Formula & Space group & Case & Functional & Remark & Result \\
\hline
gaseous Ga(MeCp) & - & name: (methylcyclopentadienyl)gallium & ωB97M-V//ωB97X-D3(BJ) & - & change in the cation's energy on relaxing from the neutral's geometry -0.53 eV \\
gaseous AlCl2(PH3) & - & name: dichloro(phosphine)aluminium & binary-encounter-Bethe (BEB) theory on Hartree-Fock orbitals with an ωB97M-V threshold & not checked against measurements & electron-impact ionization rate coefficient (Maxwellian electrons, kT = 2 eV) 7.8e-16 m³/s; electron-impact ionization rate coefficient (Maxwellian electrons, kT = 3 eV) 4.6e-15 m³/s; electron-impact ionization rate coefficient (Maxwellian electrons, kT = 5 eV) 2.4e-14 m³/s; electron-impact ionization rate coefficient (Maxwellian electrons, kT = 10 eV) 1.1e-13 m³/s \\
H-covered Si(110) with one adatom bound to each topmost Si & - & etch step (*Si)(*SiH)2SiH + HCl(g) → (*Si)(*SiH)2SiCl + H2(g) (HCl replacing H), in-plane cell area of 1.25 nm² & rev-vdW-DF2//r2SCAN+rVV10 & r2SCAN+rVV10 missed its lab check on barriers & activation barrier (from the adsorbed state) 1.26 eV; transition-state energy (relative to the separated reactants) 1.12 eV; reverse barrier (from the adsorbed products) 1.22 eV \\
the reaction Ta(NH2)(HI)I3* → Ta(NH2)I3* + HI* on N-terminated ε-TaN(10-11) & - & - & r2SCAN+rVV10//rev-vdW-DF2 & the same calculation in rev-vdW-DF2 missed its lab check; further bonds break past the saddle & activation barrier from the adsorbed reactant 0.24 eV \\
clean Co(0001) & - & Ru atom (in C10H9Ru; bonded to 10 C) of reacted RuCp2 (split into C10H9Ru (on Co) and H (on Co)), coverage = 1.19/nm2 & r2SCAN ΔSCF on r2SCAN+rVV10 geometries & its lab check passed, but had no case like this; its calibration, in a metal, may not carry over; other products may be lower; less sure for a transition metal in a compound & core-level Ru 3d5/2 binding energy (from the Fermi level, calibrated to one measured line) 280.52 eV \\
the reaction Cu(hfac)(vtms)* → Cu(hfac)* + vtms* on Al-terminated θ-CuAl2(001) precovered with 15.9 Al per nm² & - & 1.83 nm² cell, hfac: hexafluoroacetylacetonate, vtms: vinyltrimethylsilane, SiC5H12 & RPBE//rev-vdW-DF2 & the surface itself rearranges; only an estimate, as no saddle converged; the clean surface's value is doubtful; further bonds break past the saddle; it binds differently on the clean surface & energy of the transition state less that on the clean surface, both relative to the gas -0.08 eV \\
amorphous InGaZnO$_4$ containing one interstitial N$_2$ molecule & - & void-adjacent site where it sits as molecular N$_2$ in charge state 0, neither N bonded to a metal, E$_F$ at the CBM, relative to N$_2$ gas & DFT-r2SCAN & a learned potential made the glass; not checked against measurements; without dispersion; one site in one model; includes a lasting rearrangement of the glass & formation energy (charge 0) 1.10 eV \\
isolated system of one neutral krypton atom and one neutral hafnium atom & - & state: lowest found, ratio: interaction energy / unscreened nuclear repulsion energy & scalar-relativistic r2SCAN & not checked against measurements; lacks spin-orbit coupling, which matters here & screening function (1.1 Å apart) 0.00418; screening function (1.2 Å apart) 0.00305; screening function (1.3 Å apart) 0.00222; screening function (1.4 Å apart) 0.00163; screening function (1.5 Å apart) 0.00120; screening function (1.6 Å apart) 0.000885 \\
gas-phase dissociative ionization e⁻ + Ir(acac)(CO)2 → Ir(CO)2⁺ + acac + 2 e⁻ & - & acac: acetylacetonato & ωB97M-V//ωB97X-D3(BJ) & not checked against measurements; a ground state's spin is unsure & thermochemical threshold energy at 0 K 12.84 eV \\
fluorinated α-Al$_2$O$_3$(0001) with 15.3 F/nm² & - & reaction Al* + 3 F* + 2 CH4(g) → Al vacancy + AlF(CH3)2(g) + 2 HF(g) at a top Al atom (originally bonded to 3 O and 3 F), cell area 1.37 nm² & r2SCAN+rVV10 & this method missed its lab check on which materials etch & overall reaction energy per atom removed 8.66 eV \\
amorphous SiC:H dielectric whose H atomic fraction is 42% (represented by Si$_{40}$C$_{44}$H$_{60}$) & - & one Kr atom & r2SCAN on r2SCAN+rVV10 geometries & not checked against measurements; the glass is a bond-switching model & barrier to permeation (highest point of the easiest path through the glass, relative to the free gas, median over 5 cells) 3.07 eV; barrier to diffusion (highest point of the easiest path through the glass, relative to the lowest site, median over 5 cells) 2.48 eV \\
Al(CH$_3$)$_3$ coadsorbed with a pre-existing acetylacetonate adlayer (1.2 acac per nm²) on an Al/Ni-terminated NiAl(110) slab & - & 1.64 nm² cell, acac: acetylacetonate & rev-vdW-DF2 & - & shortest bond from adsorbate Al to surface Ni 2.47 Å; shortest bond from adsorbate Al to surface Al 2.77 Å; shortest bond from adsorbate C to surface Al 2.16 Å; longest Al-C bond length within the adsorbate 2.30 Å \\
a-InGaO (In:Ga = 3:1) & - & In atom (bonded to 4 O and 1 H; to 5 O without the defect; 1.93 Å from the defect) at an O vacancy holding one H (charge -1; as H on metal; the missing O was bonded to 2 In and 1 Ga; nearest metals In at 2.0 Å, In at 2.0 Å, In at 3.4 Å, In at 3.4 Å and In at 3.5 Å) & DFT-r2SCAN & such values missed their lab check, which had only other elements; a learned potential made the glass; metals trap two of the electrons, and in HSE06 such forms are almost never as stable as charge +1 & quadrupole coupling C_Q of ¹¹⁵In -110 MHz; field-gradient asymmetry η 0.22 \\
m-ZrO$_2$(-111) hydroxylated with 4.5 bridging OH nm⁻² & - & reaction C6H11O* + H2 → C6H12O + H* at a full inhibitor layer of 3-hexyne (bound by hexyne + H* → C6H11*; 3.0 per nm²), 10 Pa gas pressure, 1.33 nm² cell & transition-state theory on r2SCAN+rVV10 & this method missed its lab check on layers' densities and losses; a higher saddle may lie on the way & Arrhenius activation energy of the reaction from the adsorbed state (250 °C) 1.29 eV; log10 of the prefactor of the reaction from the adsorbed state in s⁻¹ (250 °C) 11.5; log10 of the rate constant of the reaction from the adsorbed state in s⁻¹ (250 °C) -1.0; log10 of the reverse rate constant in s⁻¹ (250 °C) 12.6; log10 of the reaction probability per collision (250 °C) -17.7 \\
gas-phase dissociative ionization e⁻ + SiH2(vinyl) → SiH(vinyl) + H⁺ + 2 e⁻ & - & - & B2GP-PLYP-D3(BJ)//ωB97X-D3(BJ) & not checked against measurements & thermochemical threshold energy at 0 K 16.38 eV \\
polar Pca2₁ ZrO$_2$ containing Mg on 3.12% of cation sites together with compensating O-site vacancies on 1.56% of O sites & - & relaxed lattice parameters and positions (zero stress), one Zr$_{31}$MgO$_{63}$ SQS, no configurational averaging & DFT-PBEsol & not checked against measurements & Hill bulk modulus 201 GPa; Hill shear modulus 97 GPa \\
Si$_2$N$_2$O & Cmc2$_1$ & Fe$_\text{Si}$ defect, charge -2, spin 2, about C1 symmetry, nucleus: Si with 1 O at 1.56 Å and 3 N at 1.74 to 1.75 Å, 3.13 Å from the atom with the most spin & DD-PBE0 on HSE06 geometries & - & net spin on the atom (in its Voronoi cell) 0.010 electrons \\
a-InGaZnO (In:Ga:Zn = 3:1:2) & - & O atom (neighbours In at 2.08 Å (which has 6 O), In at 2.14 Å (5 O), In at 2.15 Å (5 O), In at 2.63 Å (5 O); 2.65 Å from the defect) at an O vacancy (charge 0; the missing O was bonded to 3 In; nearest metals In at 1.8 Å, In at 1.8 Å, In at 2.1 Å, Ga at 3.6 Å and Zn at 3.7 Å), broadening = 1 eV, energy calibrated to expt. ZnO peak & LAK with a full core hole on r2SCAN geometries & such values missed their lab check; a learned potential made the glass & onset of the O K-edge absorption (where the cross-section reaches 0.25 Mb) 531.06 eV; centroid of the O K-edge absorption (over 528 to 548 eV) 538.18 eV; peak energy of the O K-edge absorption (1st of 2 peaks) 533.0 eV; peak energy of the O K-edge absorption (2nd of 2 peaks) 535.8 eV \\
inward diffusion of F at the Si-terminated TaSi2(10-12) surface & - & 1.0 F atoms/nm², from its most stable site on the surface to that up to 2.15 Å deep & RPBE on rescaled rev-vdW-DF2 geometries & not checked against measurements & overall barrier (without zero-point energy) 3.59 eV \\
initially bare Ge(100), with buckled dimers (p(2×2)), after adsorbing 6.3 N per nm² & - & removal of one surface atom as Ge(g), 1.28 nm² cell & r2SCAN+rVV10 & not checked against measurements; a rebuilt layer, which a real surface needn't reach; an upper bound & removal energy (at the easiest site found, with any ligands taken from the surface) 5.25 eV \\
the reaction CH3NCH* → CH3N* + CH* on Al-terminated Al3Ti(110) & - & - & harmonic transition-state theory on optB88-vdW//rev-vdW-DF2 & the same calculation in rev-vdW-DF2 missed its lab check on barriers & log10 of the forward rate constant in s⁻¹ (200 °C) 8.0; log10 of the forward rate constant in s⁻¹ (300 °C) 9.0; log10 of the forward rate constant in s⁻¹ (400 °C) 9.6; log10 of the backward rate constant in s⁻¹ (300 °C, per site at unit coverages) -1.1 \\
an isolated pair of neutral Sb and Au atoms & - & lowest electronic state found, relative to the separate atoms & scalar-relativistic CCSD(T) & not checked against measurements & interaction energy (1.5 Å apart) 35.86 eV; interaction energy (1.6 Å apart) 22.05 eV; interaction energy (1.8 Å apart) 7.228 eV; interaction energy (2 Å apart) 1.036 eV; interaction energy (2.2 Å apart) -1.378 eV; interaction energy (2.4 Å apart) -2.123 eV \\
perovskite BaTiO3 with 5 Sn for Ti in 8 formula units & - & one quasi-random cell, stress-free, space group Amm2 & HSE06 on r2SCAN+rVV10 geometries & not checked against measurements & theoretical band gap 3.91 eV \\
Si occupying Ti sites at the (101) twin plane in C54 TiSi$_2$ & - & 1.24 solute atoms per nm², with a the shortest axis and c the longest & DFT-PBEsol & not checked against measurements & segregation energy from the same sort of site in bulk TiSi2 (negative if bound) (most stable site) -0.48 eV \\